DFT-PBEsol gives Ga substituting for Si in ZrSiO4 (C2) (16.7% Ga) a net spin magnetization integrated over the cell of 1 μB and a largest on-site spin moment of 0.367 μB. PBE+D3(BJ) predicts that a sulfur-on-fluorine substitution in rutile MgF2 (P42/mnm) (+1.5% (001) epitaxial strain, dopant fraction 1/16) has a net spin magnetization integrated over the cell of 1 μB and a largest on-site spin moment of 0.969 μB. DFT-r2SCAN gives a gallium-on-silicon substitution in GeSiO4 (Pc) (1 out of 4) a net spin magnetization integrated over the cell of 1 μB and a largest on-site spin moment of 0.200 μB. DFT (LDA) predicts that a neutral Hf vacancy in HfZrO4 (C2/m) (36-atom cell) has a net spin magnetization integrated over the cell of 4 μB and a largest on-site spin moment of 0.462 μB.